Simulation summary

## Nb8V (I4/mmm), (001) surface
DFT-r2SCAN results
surface energy per unit area: 2.4 J/m2

## Th$_{2}$Ge (I4/mcm), (2 1 1) slab
DFT-r2SCAN results
surface energy per unit area: 1.3 J/m2

## Ba$_{3}$O$_{2}$Cl (P$\bar{3}$m1), (01$\bar{1}$1) slab
DFT-r2SCAN results
surface energy per unit area: 0.3 J/m2

## LaMoO$_{3}$ (Pnma), (0 1 0) slab
r2SCAN+U results
remark: may be polar
surface energy per unit area: 1.8 J/m2

## Ti$_{4}$GaC$_{2}$ (Cmcm), (0 0 1) slab
r2SCAN+rVV10 results
surface energy per unit area: 2.4 J/m2

## V$_{3}$Mn$_{3}$Si$_{2}$ (R32), (11$\bar{2}$3) slab
DFT-r2SCAN results
surface energy per unit area: 2.2 J/m2

## NiAl$_{2}$ (Fm$\bar{3}$m), (3 3 1) slab, non-spin-polarized
DFT-r2SCAN results
surface energy per unit area: 1.7 J/m2

## TaNb12Al3 (Pmmm), (012) surface
DFT-r2SCAN results
surface energy per unit area: 2.5 J/m2

## Pd$_{2}$InGa (P6$_{3}$/mmc), (10$\bar{1}$1) slab
DFT-r2SCAN results
surface energy per unit area: 1.2 J/m2

## Nb$_{6}$RhPd (Pm$\bar{3}$), (2 0 1) slab
DFT-r2SCAN results
surface energy per unit area: 2.6 J/m2

## CdSiN$_{2}$ (Pna2$_{1}$), (1 1 0) slab
r2SCAN+rVV10 results
remark: may be polar
surface energy per unit area: 2.2 J/m2

## Sc2RuZn3 (R-3m), (11-20) surface
DFT-r2SCAN results
surface energy per unit area: 1.6 J/m2